DFT results

| Crystal | Symmetry | Case | expt. | Theory | Remark | Result |
|---|---|---|---|---|---|---|
| magnesium orthogermanate | Fd-3m | neutral magnesium monovacancy, 28-atom cell | Mg2GeO4 (spinel, Fd-3m): optical gap = 5.1 eV (film, spectroscopic ellipsometry) | MS2 | - | computed widest gap near the Fermi level 2.772 eV; computed gap between filled and empty levels 0.000 eV |
| Cs2TeBrCl5 | I4mm | - | - | PBEsol | - | bulk modulus 11 GPa |
| Al4PAsSb2 | Cm | (010)-oriented surface, 10.4 Å film | - | PBEsol | - | electron affinity 4.61 eV |
| AgPb | Pm-3m | (110)-oriented surface, 7.8 Å film | - | r2SCAN | doubtful: it includes the strain energy of another functional's geometry | surface energy 0.50 J/m² |
| Ge2BiSbTe5 | P1 | neutral bismuth self-interstitial, 36-atom cell, from the pure elements | - | BLYP | doubtful: it includes the strain energy of another functional's geometry | formation energy 1.60 eV |
| HfTiSi2 | P2_1/m | neutral titanium monovacancy, 32-atom cell, from the pure elements | - | MACE-MPA-0 (machine-learned potential) | - | formation energy 2.96 eV |
| wulfenite (lead molybdenum oxide) | - | neutral oxygen monovacancy, 24-atom cell | - | PBEsol | - | computed widest gap near the Fermi level 1.718 eV; computed gap between filled and empty levels 0.028 eV |
| Ti2CoCuSb2 | R3m | (11-20)-oriented surface, 6.3 Å film | - | PBEsol | - | density of states within about 0.2 eV of the Fermi level 0.770 states/eV per atom |
| AlInP2 | P-4m2 | - | - | PBE | - | elastic Debye temperature 377.6 K |
| InGaSc3AlN6 | Cm | - | - | PBEsol | - | mean electron effective mass 0.30 electron masses |
| KRbMg4As2S2 | C222 | - | - | PBEsol | - | mean electron effective mass 0.16 electron masses |
| VCo4Ni3Si4 | Pm | - | - | PBEsol | - | density of states within about 0.4 eV of the Fermi level 0.815 states/eV per atom |
| Ga6As5Bi | Cm | Zn substituting for Ga (site 2 of 6), 1 in 18 | - | PET-OMAD-S+D3(BJ) (machine-learned potential) | - | substitution energy 0.38 eV |
| fcc iridium | Fm-3m | - | band gap = 0 eV (fcc, a metal, no gap) | PBEsol+SOC | - | computed band gap 0.00 eV |
| RuGa3 | P4_2/mnm | (100)-oriented surface, 9.6 Å film | - | PET-OMat-S (machine-learned potential) | - | surface energy 1.75 J/m² |
| monoclinic ZrO2 | P21/c | (010) surface, 10.5 Å film | ZrO2 (phase not stated): electron affinity = 2.4 eV | revTPSS | - | electron affinity 1.34 eV |